We ran r2SCAN on HSE06 geometries on a Cr interstitial defect adjacent to a substitutional Au dopant in Si (charge 0, spin 3/2, about C3v symmetry, nucleus: Si with 4 Si at 2.32 to 2.42 Å and 1 Cr at 2.51 Å, 2.51 Å from the atom with the most spin, mean of 3 alike) (remark: may be spin-contaminated; sensitive to the k-mesh; the isotropic part lacks core polarization) and found that its isotropic part of the ²⁹Si hyperfine tensor is 9.35 MHz and its anisotropic HF interaction constant b for ²⁹Si (defined by A∥ = a + 2b) is 1.57 MHz.
We ran PBEsol on HSE06 geometries on an O-for-N substitution adjacent to a Hf-for-Si substitution in beta-Si3N4 (charge 0, spin 1/2, on the N site with 3 Si at a mean 1.73 Å, about Cs symmetry, nucleus: Si with 4 N at 1.68 to 1.76 Å, 2.95 Å from the atom with the most spin, mean of 2 alike) (remark: this charge is never the stable one; the isotropic part lacks core polarization) and found that its isotropic part of the ²⁹Si hyperfine tensor is -9.50 MHz and its anisotropic HF interaction constant b for ²⁹Si (defined by A∥ = a + 2b) is -4.09 MHz.
When P on Si's site next to Ti on Si's site in 4H-SiC (P63mc) (4H polytype, charge 0, spin 1/2, on the quasi-cubic site of Si and the quasi-cubic site of Si, about C1 symmetry, nucleus: Si with 4 C at 1.84 to 1.90 Å, 3.19 Å from the atom with the most spin) is calculated with r2SCAN on HSE06 geometries (remark: the isotropic part lacks core polarization), the isotropic part of the ²⁹Si hyperfine tensor is -35.0 MHz and the anisotropic HF interaction constant b for ²⁹Si (defined by A∥ = a + 2b) is -1.38 MHz.
We ran HSE06 on a Cu interstitial defect adjacent to a Hf-for-Si substitution in α-quartz SiO2 (P3_221) (charge 0, spin 1/2, about C1 symmetry, nucleus: Si with 4 O at 1.59 to 1.62 Å, 4.72 Å from the atom with the most spin) (remark: this charge is never the stable one; the isotropic part lacks core polarization) and found that its isotropic part of the ²⁹Si hyperfine tensor is -7.20 MHz and its anisotropic HF interaction constant b for ²⁹Si (defined by A∥ = a + 2b) is -0.35 MHz.